When the Hᵢ–Zn_Ga complex in CuAu-I ordered InGaAs₂ (P-4m2) (In and Ga in alternate (001) planes (the real alloy is mostly random), charge 0, atom: As with 1 Zn at 2.39 Å, 1 Ga at 2.45 Å and 2 In at 2.61 Å, 2.4 Å from the defect) is calculated with PBEsol ΔSCF on r²SCAN geometries (remark: such values missed their lab check; one k-point can split like atoms by about 0.3 eV), the As 3d core-level binding energy shift from the defect-free crystal is -0.16 eV. When the RC for the gas-phase protolysis Hf(N(CH₃)₂)4 + HCOOH → Hf(N(CH₃)₂)3(HCOO) + HN(CH₃)₂ (singlet) is calculated with ωB97X-D3(BJ), the Hf-N bond length (bond that breaks during the reaction) is 2.13 Å, the Mayer bond order of the reaction's scissile Hf–N bond is 0.76, the H-O bond length (bond that breaks during the reaction) is 1.04 Å, the Mayer bond order of the reaction's scissile H–O bond is 0.79, the Hf-O bond distance (bond that forms during the reaction) is 3.63 Å and the Mayer bond order of the Hf–O bond formed in the reaction is 0.05.